Calculated properties

When one H atom on free-standing monolayer h-BN with a four-atom hole (one N and its three neighbours) whose 6 rim atoms each carry one H (as landed) is calculated with rev-vdW-DF2 on r2SCAN+rVV10 geometries, the magnetic moment from the integrated net spin density is 1 Bohr magnetons.
We ran r2SCAN molecular dynamics on the recoil ejection of Al2Cl6 from the surface of surface obtained by adding 14.5 Cl atoms per nm² to bare Al(111) (individual trajectory after a 4.544 eV surface-normal kick toward the vacuum on Al$_2$Cl$_6$ as a whole, linked to the slab by 1 Al–Cl bond, its Al located 1.21 Å below the uppermost atom, 0.83 nm² cell at 0 K) (remark: the fragment may still share charge with the slab where its flight was stopped) and found that its off-normal angle of the Al$_2$Cl$_7$ trajectory as it gets clear of the surface is 2 deg, its surface-parallel component of the Al$_2$Cl$_7$ translational energy at escape is 0.00 eV, its rovibrational kinetic energy of Al$_2$Cl$_7$ as it clears the surface is 0.30 eV, its kinetic energy E$_k$ of the slab as the Al$_2$Cl$_7$ comes free of the surface is 0.18 eV and its max atomic displacement (slab atoms, at the time of Al$_2$Cl$_7$ escape) is 0.67 Å.
We ran LAK on r2SCAN geometries on 4H-SiC (space group P6₃mc) in which Se replaces 2.78% of the Si atoms (1.3×10²¹ cm⁻³) (charge-neutral periodic doping, quasicubic site bonded to 4 carbon atoms, cell fixed to the undoped r2SCAN lattice, dopant site symmetry 3m, no spin-orbit interaction) (remark: not checked against measurements; another form is close in energy, and other methods may prefer it) and found that its energy of the lowest split conduction-band-edge level in the doped crystal relative to the undoped edge is -0.243 eV, its Bloch spectral weight of the lowest-lying level of the split CB edge is 68 %, its shift with doping of the next-to-lowest level of the split conduction band minimum (CBM) is 0.311 eV and its unfolded spectral weight of the second-lowest component of the split conduction band minimum is 19 %.
When TS(Ru(CH$_2$CHCH$_2$)$_2$ + CH$_3$OH → RuH(CH$_2$CHCH$_2$)$_2$(CH$_3$O), gas-phase oxidative addition) (on the S = 0 spin surface) is calculated with ωB97X-D3(BJ), the r_O–H (breaking bond) is 1.53 Å, the Mayer bond order of the scissile oxygen–hydrogen bond is 0.23, the forming Ru–O bond length is 2.10 Å, the Ru–O Mayer bond order (forming bond) is 0.49, the forming Ru–H bond length is 1.56 Å and the Ru–H Mayer bond order (forming bond) is 0.65.
We ran optB88-vdW//rev-vdW-DF2 on the reaction Zr(CH3)Br3* + H* → ZrBr3* + CH4* on Al-terminated D023-ZrAl3(110) (remark: this method puts whole depositions too far uphill) and found that its ΔE$_{rxn}$ (species adsorbed separately) is 0.29 eV.
When O-doped 2H-WSe$_2$ (P63/mmc) with 2.08% of Se sites substituted (6.7×10²⁰ cm⁻³) (bulk layered material, ordered neutral dopants, lattice constants fixed at pristine r2SCAN+rVV10 values, SOC neglected) is calculated with LAK on r2SCAN+rVV10 geometries (remark: not checked against measurements), the number of mobile carriers per dopant in the bands of the host is 0.00.
We ran PBEsol ΔSCF on r2SCAN+rVV10 geometries on a P atom (bonded to 3 H, and to Cu of the surface) of intact adsorbed PH3 on uncovered (100) face of copper (0.99 nm⁻² coverage) (remark: its lab check passed, but had no case like this) and found that its BE(P 2p3/2) relative to the Fermi edge with single-line experimental calibration is 130.98 eV.
When Si-site Mg at the coincidence heterointerface of CoSi$_2$(111) (Si termination) with Si$_3$N$_4$(0001) (β phase) (interfacial solute density of one atom per 0.49 nm², 4:1 surface cells in coincidence at 0°, Si$_3$N$_4$ side strained by -1.2% and -1.2%) is calculated with r2SCAN (remark: this method missed its lab check; an idealized interface, with no sites tried inside the Si3N4; depends on the coverage, as the cell is narrow; the fracture surfaces are metastable), the Rice-Wang change in work of separation per solute atom, solute on the CoSi$_2$ fracture surface (negative if embrittling) is -0.36 eV and the solute effect on work of separation, ΔW$_{sep}$ per unit area, solute on the CoSi$_2$ cleavage surface is -0.12 J m-2.
When an O atom (neighbours Ga at 1.79 Å (which has 4 O), In at 2.11 Å (5 O), In at 2.12 Å (6 O)) in amorphous indium gallium oxide with an atomic In:Ga ratio of 1:1 (quenched structure 5, no defects, broadening of 1 eV, energy axis shifted so the ZnO peak matches experiment) is calculated with r2SCAN with a full core hole (remark: such values missed their lab check; a learned potential made the glass), the O K-edge absorption threshold (taken at a cross-section of 0.25 Mb) is 531.93 eV, the normalized first moment of the O K-edge XAS spectrum over 528–548 eV is 538.47 eV, the E$_{peak}$ (O K-edge XAS, peak 1 of 3) is 533.7 eV, the position of the 2nd of 3 oxygen K-edge absorption peaks is 536.9 eV and the O K-edge photoabsorption peak location (no. 3 of 3) is 541.4 eV.
We ran r2SCAN on a Si dangling bond (backed by one Ge, one O and one Si) near the interface of HfO2/SiO2 on Si0.5Ge0.5(001) strained to Si (0.7 Å into the Si0.5Ge0.5 from interface 1, the upper (001) face of Si0.5Ge0.5 against SiO2, total charge 0, reaction: Si• + H2O → Si-OH + H) (remark: one path at one site in one model; the released atom ends up bonded, not free; r2SCAN's zero-point terms may not suit the hybrids; not checked against measurements) and found that its ΔE$_{TS}$ vs. DB⁰ + H$_2$O(g) is 0.29 eV.
We ran HSE06 on Si on Mg's site in Mg3CdTe4 (P-43m) (an ordered alloy) and found that its d$_{NN}$(Si–Te) at q = +2 is 2.55 Å and its silicon displacement from the lattice site in the +2 charge state is 0.02 Å.
When the product complex of the vapor-phase ligand redistribution SiBr$_4$ + AlI$_3$ → SiBr$_3$I + AlBrI$_2$ (singlet spin state) is calculated with ωB97X-D3(BJ), the aluminum–bromine distance for the bond that the reaction forms is 2.25 Å and the Mayer bond order of the Al–Br bond formed in the reaction is 1.17.
When platinum hopping between interstitial positions in TaN (#189) is calculated with RPBE on r2SCAN geometries (remark: not checked against measurements), the activation energy for migration in the [001] direction is 2.99 eV, the upper bound on the migration barrier for three-dimensional diffusion is 3.72 eV, the relative energy of the true interstitial configuration, referenced to the most stable configuration with the atom on a host site is 1.80 eV and the interstitial migration energy E$_m$ along a path that never takes a substitutional site is 1.83 eV.
When sodium in an interstitial position (Na$_{i}$) in MgZnSe$_2$ (#115) (chemically ordered alloy, elemental reservoirs (Δμ$_i$ = 0 for all species)) is calculated with HSE06 (remark: a lower state may be missing; not checked against measurements), the ΔH$_f$ (E$_F$ = E$_{VBM}$ + E$_g$/2) is -0.19 eV, the thermodynamically stable charge state at E$_F$ = E$_{VBM}$ + E$_g$/2 is 1 e and the charge-state +1 formation energy (E$_F$ at the VB maximum) is -1.66 eV.
When Ir(acac)(CO)$_2$* → Ir(CH$_3$C(O)CC(CH$_3$)O)(CO)$_2$* + H* on Ir(211) with 7.7 preadsorbed O atoms per nm² (1.82 nm² cell, acac: acetylacetonate) is calculated with harmonic transition-state theory on rev-vdW-DF2 (remark: this method missed its lab check on clean surfaces' barriers; an adsorbed state may be short-lived; it may split as it lands; may be too fast, as any rise to the separated fragments isn't counted), the log₁₀ of the forward rate constant k$_f$ (s⁻¹) at 200 °C is 2.4, the log₁₀ of the forward rate constant k$_f$ (s⁻¹) at 300 °C is 4.4 and the log₁₀ of the forward rate constant k$_f$ (s⁻¹) at 400 °C is 5.8.
When intact adsorbed TiCl4 on clean amorphous Al$_2$O$_3$ surface (0.90 nm⁻² coverage) is calculated with r2SCAN on r2SCAN+rVV10 geometries (remark: one small patch, and a learned potential made the glass; at best metastable, as a reacted form is lower), the vacuum-level shift upon adsorption (vs. the adsorbate-free surface) is 0.37 eV.
When an N atom (bonded to 2 C and Si; N-C 1.46 to 1.47 Å, N-Si 1.72 Å) of intact adsorbed SiH2(NEt2)2 on ruthenium (0001) bearing a complete H adlayer in the fcc positions (0.63 nm⁻² coverage) is calculated with r2SCAN on r2SCAN+rVV10 geometries (remark: at best metastable, as a reacted form is lower), the ground-state QTAIM charge of N is -1.54 e, the Bader charge of N with the core hole (hole charge included) is -1.33 e and the ΔN$_{Bader}$ of the adsorbate (core-hole state minus ground state, overestimates charge transfer) is 0.55.
We ran r2SCAN+rVV10 on gallium-doped tetragonal Hf$_{0.75}$Zr$_{0.25}$O$_2$ (space group P42/nmc) with Ga on 12.5% of its cation sites and compensating vacancies on 3.12% of its O sites (unstressed, disorder represented by a single Hf$_{21}$Zr$_7$Ga$_4$O$_{62}$ quasirandom cell) (remark: the tetragonal cell is distorted, and is tetragonal only on average) and found that its volume/cation is 32.71 Å^3.
We ran DD-RSH-CAM on Nb on As's site in As2Se3 (C2/m) (on the 4i site with 6 Se neighbours at a mean 2.68 Å) (remark: a charge may not be stable; this method missed its lab check on levels) and found that its luminescence band width at 300 K for capture of a hole by the defect with charge +1 is 0.26 eV.
We ran DD-PBE0 on HSE06 geometries on zirconium replacing gallium adjacent to interstitial oxygen (Zr$_{Ga}$–O$_{i}$) in monoclinic Ga$_2$O$_3$ (charge 0, spin 1/2, on the Ga site with 6 O at a mean 2.00 Å, about C1 symmetry, nucleus: Ga with 4 O at 1.83 to 1.89 Å, 2.38 Å from the atom with the most spin) (remark: this charge is never the stable one) and found that its ⁶⁹Ga quadrupole coupling constant is 27.4 MHz and its spin density integrated over the atom's Voronoi cell is -0.006 electrons.
When the reaction PH2* → PH* + H* (decomposition of an adsorbed fragment; the group's H moves to a surface Ge atom that is two bonds from its site, and its P atom bonds to a surface Ge atom that is two bonds from its site) at the two atoms of one dimer (Ge-PH2 and Ge-H) on otherwise clean Ge(001)-2×1 under +1.5% in-plane strain (lateral cell area of 2.64 nm²) is calculated with transition-state theory on RPBE//r2SCAN+rVV10 (remark: r2SCAN+rVV10 missed its lab check on barriers; a state with two lone dangling bonds may have a lower, spin-polarized form; a structure isn't fully relaxed; its electronic state is in doubt; the path was followed in a higher electronic state), the log₁₀ of the first-order rate constant for barrier crossing at 300 °C, in s⁻¹ is 0.2, the log₁₀ of the first-order rate constant for barrier crossing at 400 °C, in s⁻¹ is 2.0 and the log₁₀ of the first-order rate constant for barrier crossing at 500 °C, in s⁻¹ is 3.4.
We ran PBEsol on perovskite BaZrO$_3$ with 2 substitutional Ga_Zr and 1 V_O in 8 formula units (most stable configuration found, relaxed to zero stress, Amm2, a$_{pc}$ ≤ b$_{pc}$ ≤ c$_{pc}$, single-domain at 0 K, fixed strain) (remark: the same calculation in r2SCAN+rVV10 missed its lab check) and found that its average static dielectric constant is 42.6, its static κ along the a axis is 38.3, its b-axis static dielectric constant is 38.3 and its ε$_c$(0) is 51.2.
We ran r2SCAN + T-matrix and Boltzmann transport on lanthanum replacing gallium (La$_{Ga}$) in wurtzite GaN (#186) (spin-1/2 defect with q = +1, phonon-electron scattering omitted, mean over crystal directions) (remark: this method missed its lab check on dopants that give free carriers; the defect's scattering is probably a little low; leaves out scattering by the defect's spin or reorientation; rough, as its electronic state depends on the k-points; sensitive to a small gap between the defect's levels) and found that its 300 K lattice thermal conductivity at a defect density of 1E17 cm-3 is 238 W/m·K, its lattice thermal conductivity at 300 K for a defect concentration of 1 × 10¹⁸ cm⁻³ is 222 W/m·K, its lattice heat conductivity for 1 × 10¹⁹ defects per cubic centimeter at 300 K is 164 W/m·K and its lattice thermal conductivity κ$_L$ (300 K, 1e20 defects/cm³) is 67.9 W/m·K.
We ran a mean-field microkinetic model on optB88-vdW//rev-vdW-DF2 (worse than guessing on published processes) on ZrSi$_2$ grown by three-step thermal ALD on Si-terminated ZrSi$_2$(021) (indexed with c < a < b) from ZrI$_4$, Si$_2$Cl$_6$ and H$_2$ in that order (doses: 10 Pa for 2 s then 100 Pa for 10 s then 100 Pa for 10 s, with 5 s purges) (remark: this model missed its lab check; some by-products' volatility is assumed; no growth of ZrSi2; that may be false, as this functional puts deposition too far uphill) and found that its net Si loading per cycle at T = 400 °C is 0.054 atoms/nm² and its net Zr loading per cycle at T = 400 °C is 0.028 atoms/nm².
When the reaction Ni(Me-amd)2(g) + 4 (CH3)2NNH2(g) → Ni(s) + 2 C2H2(g) + 12 HCN(g) + 17 H2(g) (Me-amd: N,N'-dimethylacetamidinate) is calculated with rev-vdW-DF2 (remark: this method missed its lab check, putting depositions too far uphill), the reaction energy from total electronic energies is 23.53 eV, the reaction free energy at 200 °C with each gas at 1 bar is 1.67 eV, the reaction free energy at 300 °C with each gas at 1 bar is -1.93 eV and the reaction free energy at 400 °C with each gas at 1 bar is -5.57 eV.
We ran HSE06 on Ga vacancy near the interface of coherently strained Al$_{0.25}$Ga$_{0.75}$N on GaN(0001) (depth 6.2 Å in GaN, interface 1 = Ga-polar (0001) GaN meeting Al$_{0.25}$Ga$_{0.75}$N, 4 N nearest neighbours) (remark: one site in one model; a metastable level; the defect moves or rebonds away from this site; a broken-symmetry spin state; this method missed its lab check; includes rebonding) and found that its vertical CTL from q = +2 to q = +1 with respect to the GaN VBM is 1.99 eV, its E$_{relax}$ after vertical transition (+2 → +1) is 1.03 eV and its 1D configuration coordinate offset ΔQ, charge states +2/+1 is 12.0 amu^½ Å.
We ran rev-vdW-DF2//r2SCAN+rVV10 on atomic nitrogen on bare m-WO$_3$(001) (coverage 0.92 per nm², reacted: NO (with O from the surface, on W)) (remark: not checked against measurements; other products may be lower) and found that its energy change on reactive adsorption of the gas-phase molecule (negative if exothermic) is -2.44 eV.
When the octahedral-to-trigonal-bipyramidal conversion of singlet [GaF$_3$(OH)(H$_2$O)$_2$]⁻ into singlet [GaF$_3$(OH)(H$_2$O)]⁻ in water (balancing H2O in the liquid state) is calculated with ωB97M-V/SMD//B3LYP-D4 with 12 explicit outer waters and a learned potential's vibrations (remark: not checked against measurements; unsure by about 10 kJ/mol), the change in standard Gibbs free energy at 25 °C is 2.0 kJ/mol.
We ran optB88-vdW//rev-vdW-DF2 on the Co(PF$_3$)$_3$* fragmentation step giving Co(PF$_3$)$_2$* + PF$_3$* on an Co(0001) slab (remark: this method puts whole depositions too far uphill; a bond is so stretched that an adsorbate may be little more than its pieces; a ligand is bound by another atom than usual) and found that its ΔE$_{rxn}$ (species adsorbed separately) is -0.18 eV.
When AlI$_2$ on the Al-terminated (10$\bar{1}$1) surface of Ni$_2$Al$_3$ is calculated with optB88-vdW//rev-vdW-DF2 (remark: the same calculation in rev-vdW-DF2 missed its lab check; some starts fell apart, so it may be short-lived), the formation energy with Al(s), HI(g) and H$_2$(g) as reference states is -3.76 eV.
When a Si atom (bonded to 4 O at 1.59 to 1.64 Å; 4.6 Å from the defect's centre; 5.4 Å into the amorphous SiO2 from the other interface) at interstitial H (charge +1; 4.8 Å into the amorphous SiO2 from the interface) in a stack of SiO$_2$/Si(001) interface at a compressive biaxial strain of 1.5% is calculated with PBEsol ΔSCF on HSE06 geometries (remark: atoms' shifts narrowly missed their lab check; one small model of the interface; the frozen core made Si's shifts 12% too large in test molecules; includes this model's interface dipole), the Si 2p core-level shift relative to the mean binding energy inside defect-free Si is 4.68 eV, the silicon 2p chemical shift excluding final-state screening, referred to the average photoemission line inside the Si without the defect is 2.35 eV and the total minus initial-state Si 2p binding energy shift, both relative to the interior average of the defect-free Si is 2.33 eV.
When a surface Al atom (bonded to F and 3 N; 1.7 Å below the adsorbate-free surface's top heavy atom) beside intact adsorbed InMe3 on F-covered AlN(0001) (3 F per 4 topmost Al) (1.00 nm⁻² coverage) is calculated with r2SCAN ΔSCF on r2SCAN+rVV10 geometries (remark: its lab check passed, but had no case like this; the slab has an unscreened polarization field; partly dissociated, with a bond stretched by over 18%; the slab's own field lowers the top's lines by roughly 0.55 eV against the substrate's; its calibration, in a metal, may not carry over; at best metastable, as a reacted form is lower; a bond of the surface opens), the Al 2p3/2 binding energy (referenced to the vacuum level of the adsorbate-free surface, calibrated to one measured line) is 79.56 eV.